First-principles data

Task: estimate the r²SCAN result for tetragonal HgPd3 in I4/mmm.
Answer: PDOS(E_F) of palladium 4d orbitals per eV per atom of Pd 0.59 and PDOS(E_F) of mercury 5d orbitals per eV per atom of Hg 0.016

Task: estimate the r²SCAN result for hexagonal AgMgLa in P-6m2.
Answer: PDOS(E_F) of lanthanum 5d orbitals per eV per atom of La 1.12, PDOS(E_F) of lanthanum 4f orbitals per eV per atom of La 0.12 and PDOS(E_F) of silver 4d orbitals per eV per atom of Ag 0.036

Q: What does r²SCAN give for Zr3Rh2IrAl3 in P-62m?
A: The PDOS(E_F) of zirconium 4d orbitals per eV per atom of Zr is 0.72, the PDOS(E_F) of rhodium 4d orbitals per eV per atom of Rh is 0.38, the PDOS(E_F) of iridium 5d orbitals per eV per atom of Ir is 0.46 and the PDOS(E_F) of aluminum 3p orbitals per eV per atom of Al is 0.49.

Q: What does r²SCAN give for tetragonal Nb3Ge in I-4?
A: The PDOS(E_F) of niobium 4d orbitals per eV per atom of Nb is 0.74, the PDOS(E_F) of germanium 4s orbitals per eV per atom of Ge is 0.018 and the PDOS(E_F) of germanium 4p orbitals per eV per atom of Ge is 0.10.

Task: estimate the r²SCAN result for hexagonal GaNi3B in P63/mmc.
Answer: PDOS(E_F) of nickel 3d orbitals per eV per atom of Ni 0.60, PDOS(E_F) of gallium 4s orbitals per eV per atom of Ga 0.048, PDOS(E_F) of gallium 4p orbitals per eV per atom of Ga 0.24 and PDOS(E_F) of boron 2p orbitals per eV per atom of B 0.23

Q: What does r²SCAN give for beta-TiFeH in Pmma?
A: The PDOS(E_F) of titanium 3d orbitals per eV per atom of Ti is 0.53, the PDOS(E_F) of iron 3d orbitals per eV per atom of Fe is 0.48 and the PDOS(E_F) of hydrogen 1s orbitals per eV per atom of H is 0.021.

Q: What does r²SCAN+rVV10 give for tetragonal LaAsTe in P4/nmm?
A: The PDOS(E_F) of lanthanum 5d orbitals per eV per atom of La is 0.068, the PDOS(E_F) of lanthanum 4f orbitals per eV per atom of La is 0.043, the PDOS(E_F) of arsenic 4s orbitals per eV per atom of As is 0.026, the PDOS(E_F) of arsenic 4p orbitals per eV per atom of As is 0.36, the PDOS(E_F) of tellurium 5s orbitals per eV per atom of Te is 0.006 and the PDOS(E_F) of tellurium 5p orbitals per eV per atom of Te is 0.31.

Task: estimate the r²SCAN result for CaPdZnSi2 in I-4m2.
Answer: PDOS(E_F) of calcium 3d orbitals per eV per atom of Ca 0.23, PDOS(E_F) of palladium 4d orbitals per eV per atom of Pd 0.22, PDOS(E_F) of zinc 3d orbitals per eV per atom of Zn 0.015 and PDOS(E_F) of silicon 3p orbitals per eV per atom of Si 0.32

Q: What does r²SCAN give for tetragonal AuAc2O2 in I4/mmm?
A: The PDOS(E_F) of gold 5d orbitals per eV per atom of Au is 0.026, the PDOS(E_F) of actinium 6d orbitals per eV per atom of Ac is 0.40, the PDOS(E_F) of actinium 5f orbitals per eV per atom of Ac is 0.097 and the PDOS(E_F) of oxygen 2p orbitals per eV per atom of O is 0.035.

Task: estimate the r²SCAN result for trigonal Ce2ONSe in P3m1.
Answer: PDOS(E_F) of cerium 5d orbitals per eV per atom of Ce 0.054, PDOS(E_F) of cerium 4f orbitals per eV per atom of Ce 2.38, PDOS(E_F) of oxygen 2p orbitals per eV per atom of O 0.015, PDOS(E_F) of nitrogen 2p orbitals per eV per atom of N 0.030 and PDOS(E_F) of selenium 4p orbitals per eV per atom of Se 0.024

Task: estimate the r²SCAN result for tetragonal NiTa14 in P42/mnm.
Answer: PDOS(E_F) of tantalum 5d orbitals per eV per atom of Ta 0.74 and PDOS(E_F) of nickel 3d orbitals per eV per atom of Ni 0.60

Q: What does r²SCAN give for monoclinic Ga2Ni4Ba3 in C2/m?
A: The PDOS(E_F) of barium 5d orbitals per eV per atom of Ba is 0.53, the PDOS(E_F) of nickel 3d orbitals per eV per atom of Ni is 0.51, the PDOS(E_F) of gallium 4s orbitals per eV per atom of Ga is 0.051 and the PDOS(E_F) of gallium 4p orbitals per eV per atom of Ga is 0.64.

Q: What does r²SCAN give for LaFe2Si in R-3m?
A: The PDOS(E_F) of lanthanum 5d orbitals per eV per atom of La is 0.36, the PDOS(E_F) of lanthanum 4f orbitals per eV per atom of La is 0.034, the PDOS(E_F) of iron 3d orbitals per eV per atom of Fe is 0.46 and the PDOS(E_F) of silicon 3p orbitals per eV per atom of Si is 0.31.

Q: What does r²SCAN give for Mn6Co5Ge in Cmmm?
A: The PDOS(E_F) of manganese 3d orbitals per eV per atom of Mn is 0.53, the PDOS(E_F) of cobalt 3d orbitals per eV per atom of Co is 0.50, the PDOS(E_F) of germanium 4s orbitals per eV per atom of Ge is 0.027 and the PDOS(E_F) of germanium 4p orbitals per eV per atom of Ge is 0.15.

Q: What does r²SCAN give for orthorhombic GaZn4Au in Imma?
A: The PDOS(E_F) of gold 5d orbitals per eV per atom of Au is 0.046, the PDOS(E_F) of zinc 3d orbitals per eV per atom of Zn is 0.008, the PDOS(E_F) of gallium 4s orbitals per eV per atom of Ga is 0.062 and the PDOS(E_F) of gallium 4p orbitals per eV per atom of Ga is 0.46.

Q: What does r²SCAN give for tetragonal Ta4GeB in P4/mcc?
A: The PDOS(E_F) of tantalum 5d orbitals per eV per atom of Ta is 0.46, the PDOS(E_F) of germanium 4s orbitals per eV per atom of Ge is 0.004, the PDOS(E_F) of germanium 4p orbitals per eV per atom of Ge is 0.055 and the PDOS(E_F) of boron 2p orbitals per eV per atom of B is 0.063.

Task: estimate the r²SCAN result for tetragonal Co2Fe2V2GeSi in P-4m2.
Answer: PDOS(E_F) of vanadium 3d orbitals per eV per atom of V 0.54, PDOS(E_F) of iron 3d orbitals per eV per atom of Fe 0.30, PDOS(E_F) of cobalt 3d orbitals per eV per atom of Co 0.21, PDOS(E_F) of germanium 4s orbitals per eV per atom of Ge 0.003, PDOS(E_F) of germanium 4p orbitals per eV per atom of Ge 0.064 and PDOS(E_F) of silicon 3p orbitals per eV per atom of Si 0.080

Q: What does r²SCAN give for tetragonal Zn4Ag3MgCa2 in P-4m2?
A: The PDOS(E_F) of calcium 3d orbitals per eV per atom of Ca is 0.76, the PDOS(E_F) of silver 4d orbitals per eV per atom of Ag is 0.041 and the PDOS(E_F) of zinc 3d orbitals per eV per atom of Zn is 0.005.

Q: What does r²SCAN give for monoclinic GaIr2Zr2 in C2/c?
A: The PDOS(E_F) of zirconium 4d orbitals per eV per atom of Zr is 0.90, the PDOS(E_F) of iridium 5d orbitals per eV per atom of Ir is 0.37, the PDOS(E_F) of gallium 4s orbitals per eV per atom of Ga is 0.037 and the PDOS(E_F) of gallium 4p orbitals per eV per atom of Ga is 0.43.

Task: estimate the r²SCAN result for orthorhombic RhZr3Hf2 in Cmmm.
Answer: PDOS(E_F) of hafnium 5d orbitals per eV per atom of Hf 0.85, PDOS(E_F) of zirconium 4d orbitals per eV per atom of Zr 1.07 and PDOS(E_F) of rhodium 4d orbitals per eV per atom of Rh 0.36

Task: estimate the r²SCAN+rVV10 result for tetragonal AlLa2Sb4 in P-4m2.
Answer: PDOS(E_F) of lanthanum 5d orbitals per eV per atom of La 0.35, PDOS(E_F) of lanthanum 4f orbitals per eV per atom of La 0.066, PDOS(E_F) of aluminum 3p orbitals per eV per atom of Al 0.15, PDOS(E_F) of antimony 5s orbitals per eV per atom of Sb 0.028 and PDOS(E_F) of antimony 5p orbitals per eV per atom of Sb 0.14

Task: estimate the r²SCAN result for ScCu3Al2 in P63/mmc.
Answer: PDOS(E_F) of scandium 3d orbitals per eV per atom of Sc 0.57, PDOS(E_F) of copper 3d orbitals per eV per atom of Cu 0.063 and PDOS(E_F) of aluminum 3p orbitals per eV per atom of Al 0.28

Task: estimate the r²SCAN result for TiCuAuGa in F-43m.
Answer: PDOS(E_F) of titanium 3d orbitals per eV per atom of Ti 1.09, PDOS(E_F) of copper 3d orbitals per eV per atom of Cu 0.089, PDOS(E_F) of gold 5d orbitals per eV per atom of Au 0.14, PDOS(E_F) of gallium 4s orbitals per eV per atom of Ga 0.030 and PDOS(E_F) of gallium 4p orbitals per eV per atom of Ga 0.34

Task: estimate the r²SCAN+rVV10 result for Ti4NbTe8 in C2/m.
Answer: PDOS(E_F) of titanium 3d orbitals per eV per atom of Ti 0.64, PDOS(E_F) of niobium 4d orbitals per eV per atom of Nb 1.32, PDOS(E_F) of tellurium 5s orbitals per eV per atom of Te 0.005 and PDOS(E_F) of tellurium 5p orbitals per eV per atom of Te 0.098